DFT results

compound & space group & functional & result & lab value \\
\hline
wurtzite copper iodide & - & HSE & enthalpy of formation -0.4 eV per atom & CuI (F-43m): formation enthalpy -67.8 kJ/mol (298.15 K) \\
Mg7RuMo16O56 & P1 & HSE & theoretical band gap in the presence of spin-orbit coupling 1.29 eV; theoretical density 3.50 g/cm^3; E$_{hull}$ (compound itself excluded from the hull) 53 meV/atom & - \\